Calculated properties

| compound | theory | rms displacement along one axis at 0 K (Si) [Å] |
|---|---|---|
| silicon (Si) | r2SCAN | 0.048 |